Simulation summary

With r2SCAN+rVV10//rev-vdW-DF2, we obtain for the splitting of SiBr2CH3* into CH3* and SiBr2* on the Mo3Si(110) surface with silicon as the outermost layer (remark: the same calculation in rev-vdW-DF2 missed its lab check) an activation barrier from the adsorbed reactant of 1.28 eV.

With RPBE//rev-vdW-DF2, we obtain for the reaction SiH3CH2CHCH2* → SiH2CH2CHCH2* + H* on Ni-terminated δ-Ni2Si(100) (axes b < a < c) (remark: it probably has a faster way to split) an activation barrier from the adsorbed reactant of 0.03 eV and an energy of the transition state relative to the gas-phase reactant of -1.60 eV.

Calculations on the reaction Al(CH3)F* → Al(CH3)* + F* on Al/Ir-terminated IrAl(110) with r2SCAN+rVV10//rev-vdW-DF2 (remark: the same calculation in rev-vdW-DF2 missed its lab check) yield an activation barrier from the adsorbed reactant of 1.02 eV.

With optB88-vdW//rev-vdW-DF2, we obtain for the reaction Co(tmeda)* → Co(CH3N(CH2)CH2CH2N(CH3)CH3)* + H* on Co/Si-terminated CoSi(100) (tmeda: tetramethylethylenediamine) (remark: the same calculation in rev-vdW-DF2 missed its lab check) an activation barrier from the adsorbed reactant of 0.61 eV.

With r2SCAN+rVV10//rev-vdW-DF2, we obtain for CH3C(O)O* → CH2C(O)O* + H* on Rh(211) (remark: the same calculation in rev-vdW-DF2 missed its lab check; the slab's lower magnetic state isn't used) an activation barrier from the adsorbed reactant of 1.03 eV.

Calculations on CH2CNC* dissociation into CH2C* and CN* on Ru(0001) with optB88-vdW//rev-vdW-DF2 (remark: the same calculation in rev-vdW-DF2 missed its lab check) yield an activation barrier from the adsorbed reactant of 0.44 eV.

With r2SCAN+rVV10//rev-vdW-DF2, we obtain for the reaction CH* → C* + H* on Si-terminated tetragonal MoSi2(112) (remark: the same calculation in rev-vdW-DF2 missed its lab check; the surface itself rearranges) an activation barrier from the adsorbed reactant of 1.99 eV.

Calculations on the reaction Ta((CH3)3CN)(N(CH3)2)(NH2)* → Ta((CH3)3CN)(NH2)* + N(CH3)2* on N-terminated ε-TaN(10-11) with r2SCAN+rVV10//rev-vdW-DF2 (remark: the same calculation in rev-vdW-DF2 missed its lab check) yield an activation barrier from the adsorbed reactant of 0.99 eV.

With rev-vdW-DF2, we obtain for the reaction Al(N(CH3)2)2(CH3O)* → Al(N(CH3)2)(CH3O)* + N(CH3)2* on Al-terminated Al3Ta(110) (remark: this method missed its lab check) an activation barrier from the adsorbed reactant of 0.93 eV and an energy of the transition state relative to the gas-phase reactant of -2.49 eV.

With optB88-vdW//rev-vdW-DF2, we obtain for the reaction ZrBr3* → ZrBr2* + Br* on Si-terminated ZrSi2(021) (axes c < a < b) (remark: the same calculation in rev-vdW-DF2 missed its lab check) an activation barrier from the adsorbed reactant of 0.69 eV.

With rev-vdW-DF2, we obtain for the reaction SiF3N(CH3)2* → N(CH3)2* + SiF3* on Si-terminated C49-TiSi2(021) (axes a < c < b) (remark: this method missed its lab check; DFT didn't follow the whole path) an activation barrier from the adsorbed reactant of 0.68 eV and an energy of the transition state relative to the gas-phase reactant of 0.15 eV.

With optB88-vdW//rev-vdW-DF2, we obtain for Al(CH3)Cl2* dissociation into AlCl2* and CH3* on the Al/Sc-terminated Al3Sc(111) surface (remark: the same calculation in rev-vdW-DF2 missed its lab check) an activation barrier from the adsorbed reactant of 0.82 eV and an energy of the transition state relative to the gas-phase reactant of -0.91 eV.

With optB88-vdW//rev-vdW-DF2, we obtain for CHNH2(ads) → CNH2(ads) + H(ads) on Si-terminated NbSi2(10-12) (remark: the same calculation in rev-vdW-DF2 missed its lab check; the surface itself rearranges) an activation barrier from the adsorbed reactant of 0.85 eV.

Calculations on the reaction Mo((CH3)3CN)2(N(CH3)2)2(NH2)* → Mo((CH3)3CN)2(N(CH3)2)(NH2)* + N(CH3)2* on Mo/N-terminated β-Mo2N(001) with r2SCAN+rVV10//rev-vdW-DF2 (remark: the same calculation in rev-vdW-DF2 missed its lab check) yield an activation barrier from the adsorbed reactant of 0.21 eV.

Calculations on SiBrI2(ads) → SiI2(ads) + Br(ads) on Si-terminated TaSi2(10-12) with optB88-vdW//rev-vdW-DF2 (remark: the same calculation in rev-vdW-DF2 missed its lab check) yield an activation barrier from the adsorbed reactant of 0.25 eV.

With RPBE//rev-vdW-DF2, we obtain for COOH* → COH* + O* on Mo(111) an activation barrier from the adsorbed reactant of 1.19 eV.